DFT results

compound & space group & case & method & remark & result & experiment \\
\hline
Sn$_2$CaO$_4$ & No. 74 & - & mTASK & - & calculated largest spacing between adjacent energy levels near the Fermi level 2.767 eV; calculated gap between the highest occupied and lowest unoccupied levels 2.767 eV & - \\
Sc$_3$Se$_2$S & No. 71 & (001) surface, film thickness 17.1 Å & HISS & - & calculated VBM–CBM gap 0.00 eV & - \\
thallium tetracyanoborate (TlBC$_4$N$_4$) & No. 15 & germanium at the carbon position, site fraction 1/16 & r2SCAN meta-GGA & - & a 9.969 Å; b-axis length 14.39 Å; unit-cell parameter c 7.159 Å; d$_{avg}$ (doped site to nearest atom) 1.655 Å; volume change per atom 2.790 % & - \\
Y3IrNi2Al3 & P-62m & - & SCAN & - & electronic density of states near the Fermi level (within about 0.4 eV) 0.751 states/eV per atom & - \\
LaVO4 & I41/a & (001) surface, 14.8 Å film & MACE-MPA-0 (machine-learned potential) & - & surface energy γ 0.69 J/m^2 & - \\
Sn$_2$HfS$_6$ & No. 12 & two-dimensional structure, 1 layer thick & r2SCAN meta-GGA & - & calculated minimum direct band gap 1.903 eV & - \\
Sn$_3$Pd$_2$Sr$_3$ & No. 12 & (010) surface, film thickness 7.0 Å & DFT (PBEsol) & - & mean nearest-neighbor separation 2.883 Å; film thickness t from the outermost nuclear positions 4.805 Å; separation of the closest pair of atoms 2.615 Å & - \\
Cu$_2$Ge$_3$O$_8$ & No. 12 & (100) surface, film thickness 9.6 Å & HSE06 hybrid DFT & not the ground state & calculated VBM–CBM gap 2.88 eV & - \\
Ag$_3$PTe$_4$ & No. 31 & (100) surface, film thickness 8.7 Å & vdW-DF & doubtful: it includes the strain energy of another functional's geometry & surface energy γ 0.19 J/m^2 & - \\
TaHf$_2$Se$_6$ & No. 148 & two-dimensional structure, 1 layer thick & rVV10 & - & electron work function 5.04 eV & - \\
lithium cadmium borate (LiCdBO$_3$) & No. 2 & (001) surface, film thickness 5.5 Å & rVV10 & - & ionization potential (IP) 6.03 eV & - \\
RhBa$_2$ & No. 164 & neutral hydrogen interstitial, rhodium-rich, 36 atoms/cell & DFT (PBEsol) & - & ΔE$_f$ -0.82 eV & - \\
AgGaBr2I2 & P1 & neutral Ga-on-Br antisite (site 1 of 2), 30-atom cell, from the pure elements & DFT (PBEsol) & - & ΔE$_f$ 2.46 eV & - \\
AlZr$_3$C & No. 63 & sodium at the zirconium position (15-fold site), site fraction 1/18 & HSE12s & - & electronic density of states near the Fermi level (within about 0.4 eV) 0.497 states/eV per atom & - \\
Nb2W & I4/mmm & (001) surface, 4.9 Å film & PBEsol+DMFT & - & calculated VBM–CBM gap 0.00 eV & - \\
cotunnite-type manganese(II) fluoride & - & (001) surface, film thickness 6.9 Å & HSE06 hybrid DFT & not the ground state; doubtful: the cells may differ in a second way, such as a distortion that only some of them made, so their differences needn't come from the stated change & calculated VBM–CBM gap 4.47 eV & bulk MnF2 (rutile, P42/mnm): band gap = 9.0 eV \\